Calculated properties

Calculations on HfAlS<sub>2</sub> (R-3m) (keeping the HfInS<sub>2</sub> lattice) with HSE06 hybrid DFT yield an electronic density of states near the Fermi level (within about 0.2 eV) of 0.295 states/eV per atom and a mean Fermi speed of 7.845 10⁵ m/s.

Calculations on RuPd<sub>3</sub> (Pm-3m) with PBEsol+SOC yield an electronic density of states near the Fermi level (within about 0.2 eV) of 1.566 states/eV per atom.